Calculated properties

## monoclinic HfO2 (space group P21/c), Ca on Hf's site next to N on O's site, charge +1, at a 3-fold site of O, C1 symmetry
HSE06 at r2SCAN's lattice results
d(N–O) at the defect: 1.250 Å